{"formula": "the reaction Hf(CH3O)(MeCp)(CH3)* → Hf(MeCp)(CH3)* + CH3O* on Hf/N-terminated HfN(100)", "xc": "rev-vdW-DF2", "d(Hf–O) at the transition state for the bond being cleaved [Å]": 3.34, "rigid-slab imaginary frequency at the first-order saddle point, given as a positive number [1/cm]": 117, "net QTAIM charge on the adsorbate in the transition state [e]": -0.81, "ΔE_ZPE‡ for the forward reaction [eV]": -0.06}